Calculated properties

compound, space group, functional, "near-Fermi-level density of states (DOS, window half-width ≈ 0.2 eV) [states/eV per atom]", degree of spin polarisation around EF [%], largest on-site spin moment [μ_B], measured
Ni3Fe, I4/mmm, hybrid DFT (HSE06), 0.301, -30.91, 3.457, "Ni3Fe (Pm-3m): ordered moment = 3 μB (for Fe, ordered alloy, approximate value, neutron scattering)"